Simulation summary

Within SevenNet-l3i5 (machine-learned potential), Sc2TeSe in Cm is found to have a transverse elastic wave velocity in the polycrystal of 2.441 km s⁻¹ and a θ_D from the mean sound velocity of 284.6 K. Within PET-MAD-S 1.6 (machine-learned potential), PbSnSe₂ in Amm2, no. 38 (remark: doubtful: it includes the strain energy of another functional's geometry) is found to have a heat of formation of -0.54 eV/atom.